gaseous Rh(NH2)(chd), name: amido(1,3-cyclohexadiene)rhodium / G0W0@ωB97X-D3(BJ)//ωB97X-D3(BJ) (remark: not checked against measurements) / binding energy of the occupied level numbered 19 from the HOMO, degenerate sets counted once 20.1 eV / binding energy of the occupied level numbered 20 from the HOMO, degenerate sets counted once 23.4 eV / binding energy of the occupied level numbered 21 from the HOMO, degenerate sets counted once 24.0 eV / binding energy of the occupied level numbered 22 from the HOMO, degenerate sets counted once 24.8 eV / binding energy of the occupied level numbered 23 from the HOMO, degenerate sets counted once 26.4 eV
gaseous Hf(MeCp)(NMe2)2, name: bis(dimethylamido)(methylcyclopentadienyl)hafnium / G0W0@ωB97X-D3(BJ)//ωB97X-D3(BJ) (remark: not checked against measurements) / binding energy of the occupied level numbered 19 from the HOMO, degenerate sets counted once 19.6 eV / binding energy of the occupied level numbered 20 from the HOMO, degenerate sets counted once 21.3 eV / binding energy of the occupied level numbered 21 from the HOMO, degenerate sets counted once 22.4 eV / binding energy of the occupied level numbered 22 from the HOMO, degenerate sets counted once 23.8 eV / binding energy of the occupied level numbered 23 from the HOMO, degenerate sets counted once 26.7 eV / binding energy of the occupied level numbered 24 from the HOMO, degenerate sets counted once 26.9 eV
gaseous GaMe(dmae), name: (2-dimethylaminoethoxo)(methyl)gallium / G0W0@ωB97X-D3(BJ)//ωB97X-D3(BJ) (remark: not checked against measurements) / binding energy of the occupied level numbered 19 from the HOMO, degenerate sets counted once 16.5 eV / binding energy of the occupied level numbered 20 from the HOMO, degenerate sets counted once 17.2 eV / binding energy of the occupied level numbered 21 from the HOMO, degenerate sets counted once 19.5 eV / binding energy of the occupied level numbered 22 from the HOMO, degenerate sets counted once 21.4 eV / binding energy of the occupied level numbered 23 from the HOMO, degenerate sets counted once 21.4 eV / binding energy of the occupied level numbered 24 from the HOMO, degenerate sets counted once 23.8 eV
gaseous Zr(NMe2)(OH)2, name: (dimethylamido)dihydroxozirconium / G0W0@ωB97X-D3(BJ)//ωB97X-D3(BJ) (remark: not checked against measurements) / binding energy of the occupied level numbered 19 from the HOMO, degenerate sets counted once 36.4 eV / binding energy of the occupied level numbered 20 from the HOMO, degenerate sets counted once 37.0 eV
gaseous RuOI, name: iodooxoruthenium / G0W0@ωB97X-D3(BJ)//ωB97X-D3(BJ) (remark: not checked against measurements; a ground state's spin is unsure) / binding energy of the occupied level numbered 19 from the HOMO, degenerate sets counted once 29.3 eV
gaseous MoCp(allyl)(CO)2, name: (allyl)dicarbonyl(cyclopentadienyl)molybdenum / G0W0@ωB97X-D3(BJ)//ωB97X-D3(BJ) (remark: not checked against measurements) / binding energy of the occupied level numbered 19 from the HOMO, degenerate sets counted once 21.6 eV / binding energy of the occupied level numbered 20 from the HOMO, degenerate sets counted once 23.0 eV / binding energy of the occupied level numbered 21 from the HOMO, degenerate sets counted once 25.0 eV / binding energy of the occupied level numbered 22 from the HOMO, degenerate sets counted once 27.3 eV / binding energy of the occupied level numbered 23 from the HOMO, degenerate sets counted once 33.2 eV
gaseous GeCl3(hfac), name: trichloro(hexafluoroacetylacetonato)germane / G0W0@ωB97X-D3(BJ)//ωB97X-D3(BJ) / binding energy of the occupied level numbered 19 from the HOMO, degenerate sets counted once 17.3 eV / binding energy of the occupied level numbered 20 from the HOMO, degenerate sets counted once 17.4 eV / binding energy of the occupied level numbered 21 from the HOMO, degenerate sets counted once 18.1 eV / binding energy of the occupied level numbered 22 from the HOMO, degenerate sets counted once 18.9 eV
gaseous IrCl(PF3)2, name: chlorobis(trifluorophosphine)iridium / G0W0@ωB97X-D3(BJ)//ωB97X-D3(BJ) (remark: not checked against measurements) / binding energy of the occupied level numbered 19 from the HOMO, degenerate sets counted once 24.6 eV / binding energy of the occupied level numbered 20 from the HOMO, degenerate sets counted once 39.0 eV / binding energy of the occupied level numbered 21 from the HOMO, degenerate sets counted once 40.6 eV